Compound & System & Functional & Remark & Result \\
\hline
reactant-side complex of the gas-phase abstraction Al(N(CH$_{3}$)$_{2}$)3 + NH$_{2}$ = Al(CH$_{3}$NCH$_{2}$)(N(CH$_{3}$)$_{2}$)2 + NH$_{3}$ & spin multiplicity 2 & r²SCAN-D4//ωB97X-D3(BJ) & not checked against measurements & enthalpy at 298 K relative to the separated reactants -205.6 kJ/mol \\
Br transfer from adsorbed MoOBr$_{2}$ to the Mo/Si-terminated tetragonal MoSi$_{2}$(110) surface to give MoOBr* and Br* & - & optB88-vdW//rev-vdW-DF2 & this method puts whole depositions too far uphill & reaction energy (each species adsorbed separately) 0.19 eV \\
AlH(CH$_{3}$)$_{2}$ on Al/Sc-terminated Al$_{3}$Sc(111) with 10.3 preadsorbed Sc atoms per nm² & 1.16 nm² of surface per periodic cell & rev-vdW-DF2 & the program warned about an electronic state; it may split as it lands & shortest bond from adsorbate Al to surface Sc 2.76 Å; shortest bond from adsorbate C to surface Sc 2.40 Å; shortest bond from adsorbate H to surface Sc 2.05 Å; Al-C bond length within the adsorbate 2.09 Å; Al-H bond length within the adsorbate 1.72 Å \\
sapphire (Al$_{2}$O$_{3}$) & pair made of aluminum-site hafnium and oxygen-site fluorine ($\mathrm{Hf_{Al}}$–$\mathrm{F_{O}}$), charge -1, spin 1/2, about C1 symmetry, nucleus: Al with 5 O at 1.81 to 2.05 Å, 2.68 Å from the atom with the most spin & r²SCAN on HSE06 geometries & the isotropic part lacks core polarization & isotropic ²⁷Al hyperfine coupling a 248 MHz; axial ²⁷Al hyperfine coupling b (A∥ = a + 2b) 15.5 MHz \\
bare W(110) surface & Se atom (bonded to 4 W of the surface) of reacted H2Se (split into Se (on W) and 2 × H (on W)), areal coverage of 0.88 per square nanometer & RPBE ΔSCF on r²SCAN+rVV10 geometries & its lab check passed, but had no case like this; its calibration, in a metal, may not carry over; other products may be lower & core-level Se 3d5/2 binding energy (from the Fermi level, calibrated to one measured line) 54.30 eV \\
reaction Al(N(CH3)2)2Cl* → Al(N(CH3)2)Cl* + N(CH3)2* on Al-terminated D023-ZrAl3(110) & - & rev-vdW-DF2 & - & Al-N distance in the transition state (breaking bond) 2.85 Å; magnitude of the transition state's imaginary frequency (rigid slab) 155 cm-1; net Bader charge on the adsorbate in the transition state -1.39 e; zero-point correction to the forward barrier -0.04 eV \\
near-interface Si dangling bond (Si_3 back-bonds) with added OH, HfSiO$_{4}$ on Si(001) & distance from interface 2 0.6 Å, within Si, underside (001) face adjoining HfSiO$_{4}$ & HISS & one site in one model; shallow levels aren't counted; a lower structure may be missing; its depth differs with its charge & stable charge across the gap of Si 0.00 e \\
(10$\bar{1}$0)-oriented GaN with one Ga–OH bond per surface Ga and one N–H bond per surface N & etch step *NH + HF(g) → F (on 1 Ga) + *NH-H (HF splitting its H-F bond), computational cell spanning 0.99 nm² in the surface plane & r²SCAN+rVV10 & - & change in the cell's outward dipole (with the products adsorbed, from the surface before the step) -0.16 e Å \\